DFT results

1. TiO2(B), bismuth on the titanium site (5-fold site), sublattice concentration 1/12: r2SCAN calculated largest gap near EF 1.300 eV, calculated energy gap between occupied and unoccupied states 0.308 eV [lab value: TiO2 (TiO2 (B), C2/m): band gap 3.0 eV (n-type)]
2. Ru2AlSi in P4/mmm, (110) surface, 6.2 Å film: PBEsol+DMFT calculated bandgap energy 0.0 eV
3. Y6NiPt3Ag6 in P-6: r2SCAN near-Fermi-level density of states (DOS, window half-width ≈ 0.4 eV) 0.561 states/eV per atom, mixing enthalpy with respect to P-62m Y3Pt2Ag3 and P-62m Y3Ni2Ag3 2.678 meV atom⁻¹
4. Pb3S2I2 in C2/m, no. 12, (001) face, 16.2 Å thick: HSE06 calculated minimum vertical band gap 2.244 eV
5. CaBi2O4 in C2/m, Sb substituting for Bi, 1 in 8: r2SCAN unit-cell parameter a 11.16 Å, b-axis length 3.518 Å, c lattice constant 6.659 Å, average distance from the dopant site to its 3 nearest neighbors 2.031 Å, relative change in volume per atom -0.558 %
6. CoNiCu2 in P-6m2, no. 187, (11-20) face, 3.7 Å thick: MACE-MPA-0 (machine-learned potential) surface energy per unit area 1.9 J/m^2
7. PdTl2Br2Cl4 in I4/mmm, no. 139, (100) face, 10.4 Å thick: vdW-DF-C09 E_vac − E_VBM 6.9 eV
8. Sc2NiIn in P4/mmm, no. 123, neutral carbon interstitial, calculated in a cell of 32 atoms: SOGGA11 near-Fermi-level density of states (DOS, window half-width ≈ 0.4 eV) 0.588 states/eV per atom
9. TiTa4Mo5 in P4/mmm, no. 123, (101) face, 9.4 Å thick: HSE06 calculated bandgap energy 0.0 eV
10. NbIrIn in P-62m, no. 189, (10-10) face, 20.0 Å thick: PBEsol calculated bandgap energy 0.0 eV
11. KCuHfS3 in Cmcm, no. 63, neutral vacant copper site, 36-atom cell, μi = μi(pure element): PBEsol energy of formation 1.2 eV
12. V2Se3SH2 in Pm, no. 6: r2SCAN+D3(BJ) mean Se–neighbor distance (6 nearest neighbors) 2.505 Å, mean S–neighbor distance (6 nearest neighbors) 2.408 Å
13. Sb6STe8 in Cm, no. 8, 2D sheet, layer number N = 1: HSE06+D3 calculated minimum vertical band gap 1.187 eV
14. RuIrO4 in Cmmm, no. 65, nitrogen on the oxygen site (next to 2 Ir and 1 Ru), sublattice concentration 1/16: HSE06 energy of substitution 2.2 eV
15. NaSrAs in F-43m, no. 216, neutral vacant strontium site, 24-atom cell, μi = μi(pure element): r2SCAN energy of formation 4.7 eV
16. MgAu2F8 in P2_1/c, no. 14, bismuth on the magnesium site, sublattice concentration 1/4: r2SCAN unit-cell parameter a 5.665 Å, b-axis length 5.482 Å, c lattice constant 11.05 Å, average distance from the dopant site to its 6 nearest neighbors 2.328 Å, relative change in volume per atom 4.011 %
17. AmI2 in P2_1/c, no. 14, (001) face, 11.4 Å thick: PBEsol maximum spin magnetic moment on a single atom 6.631 μ_B
18. Ca5Ag4Zn, (101) film, about 7 Å thick ({510} on the underlying cubic axes), with Au for the outermost Ag: PBEsol avg. NN distance rNN 2.899 Å, out-of-plane distance between the outermost atoms 5.822 Å, dNN between a substituted site and the rest of the film 2.921 Å
19. L12 Ni3Sn in Pm-3m, W substituting for Ni, 1 in 24: HSE06 near-Fermi-level density of states (DOS, window half-width ≈ 0.4 eV) 0.443 states/eV per atom
20. CuO in I4/m, no. 87, (100) face, 10.3 Å thick: WC E_vac − EF 5.0 eV [lab value: CuO (tenorite, C2/c): work function 5.3 eV]
21. Ta3W2Mo in Cmmm, no. 65: HSE06 near-Fermi-level density of states (DOS, window half-width ≈ 0.4 eV) 0.663 states/eV per atom
22. LaZnSi in P63/mmc: BLYP (remark: doubtful: it includes the strain energy of another functional's geometry) ΔHf -0.5 eV/atom
23. K2HgSnSe4 in I-42m, no. 121, neutral vacant mercury site, calculated in a cell of 32 atoms: SCAN+rVV10 M_tot per cell 2 μ_B, maximum spin magnetic moment on a single atom 0.301 μ_B
24. NiAu2In in P4/mmm, no. 123, platinum on the gold site, sublattice concentration 1/16: optB88-vdW (remark: doubtful: it includes the strain energy of another functional's geometry) energy of substitution -0.5 eV